Simulation summary

| Formula | Space group | System | Method | Theoretical band gap [eV] |
|---|---|---|---|---|
| La2WS6 | R-3 | at a pressure of 1.5 GPa | optB88-vdW | 0.00 |